Simulation summary

[DFT-r2SCAN] AgPt4Fe3 (space group P4/mmm, no. 123), (001)-oriented surface: ΔE_O* (r2SCAN) = 1.80 eV, ΔE_N* (r2SCAN) = 1.03 eV, nitrogen adsorption energy minus oxygen adsorption energy with the r2SCAN meta-GGA functional = -0.768 eV
[DFT-r2SCAN] Zr8CO3 (space group C2/m, no. 12): formation energy from the elements = -1.62 eV atom⁻¹
[r2SCAN+rVV10] InAlS3 (space group P61), (11-20) surface: E_vac − E_CBM (semilocal DFT) = 3.90 eV, E_vac − E_VBM (semilocal DFT) = 6.76 eV
[r2SCAN+rVV10] CaB4 (calcium tetraboride) (space group P4/mbm, no. 127): crystal density = 2.66 g/cm3, energy relative to the most stable decomposition products = -26 meV per atom, cohesive energy per atom = 5.96 eV atom⁻¹, total DOS at the Fermi energy = 0.13 per eV per atom
[RPBE] Hf2TaSi2 (space group P4/mbm), (201) surface (remark: on (201), next to Hf and Ta, at a higher saddle than the lowest, with the bond at 1.36 Å): CO dissociation TS energy (RPBE) = -0.59 eV
[DFT-r2SCAN] Zn3Zr3C (space group Fd-3m, no. 227): shear modulus of elasticity = 84 GPa, Young modulus = 208 GPa
[HSEsol] ZnHg3Mg8Se12 (space group P1, no. 1): calculated bandgap energy = 2.34 eV
[DFT-r2SCAN] Ga9Pd2Lu3 (space group Immm, no. 71): shear modulus of elasticity = 54 GPa, Young modulus = 138 GPa